| formula | symmetry | case | theory | calculated max. energy gap near EF [eV] | calculated electronic gap between occupied and empty levels [eV] |
|---|---|---|---|---|---|
| SnGe3Se8 | C2 | Te substituting for Se (site 4 of 4), 1 in 24 | CAM-B3LYP | 4.928 | 4.928 |